| formula | space group | system | functional | remark | result |
|---|---|---|---|---|---|
| trigonal scandium hafnium boride ScHf2B6 | P-31m | neutral missing B atom (V_B), 27-site supercell, all Δμ = 0 relative to the elemental phases | rMS-RPBEl | doubtful: it includes the strain energy of another functional's geometry | energy of formation 4.05 eV |
| trigonal titanium silver fluoride TiAg2F8 | P-3m1 | - | DFT-LDA | - | density of electronic states g(E) within roughly 0.4 eV on either side of the Fermi level 0.217 states/eV per atom |
| orthorhombic cadmium zinc sulfide Cd4ZnS5 | Imm2 | (1 0 0) slab, thickness t = 8.1 Å | DFT (PBEsol) | - | ionization potential 6.01 eV |
| Yb5Cu2Cd | I4/mcm | neutral Yb vacancy (14-fold site), 32-atom cell, from the pure elements | DFT (PBEsol) | - | energy of formation 1.44 eV |
| trigonal indium gallium aluminum selenide InGa3Al4Se8 | P3m1 | - | M05 | - | computed largest energy gap near the Fermi level 2.361 eV; computed HOMO-LUMO gap 2.361 eV |
| orthorhombic CaMgIn intermetallic | Pnma | (0 0 1) slab, thickness t = 13.1 Å | r2SCAN+SOC | doubtful: it includes the strain energy of another functional's geometry | γ_surf 0.83 J/m² |
| orthorhombic indium gallium antimonide In2Ga3Sb5 | F222 | Hg substituting for Ga (Hg_Ga) (site 2 of 2), 1/9 substitution | PBEsol+D3 | doubtful: it includes the strain energy of another functional's geometry | energy of substitution 0.81 eV |
| Pt2Pd | I4/mmm | (110) surface, 3.9 Å film | MS-B86bl | - | vacuum work function 5.44 eV |
| Cu8SnGe | P422 | - | rMS-RPBEl | doubtful: it includes the strain energy of another functional's geometry | E_form 0.14 eV per atom |
| Au6Ag2Ge | Cmmm | (010) surface, 14.1 Å film | r2SCAN+SOC | - | density of electronic states g(E) within roughly 0.2 eV on either side of the Fermi level 0.359 states/eV per atom |
| monoclinic BaCuSi2P3 | P21/m | Pb substituting for Si (Pb_Si), 1/8 substitution | HSE06 hybrid DFT | - | computed largest energy gap near the Fermi level 1.081 eV; computed HOMO-LUMO gap 1.081 eV |
| orthorhombic In2SeS | Pmn21 | isolated sheet, 1-layer slab | rVV10 | - | CBM depth below vacuum 4.83 eV |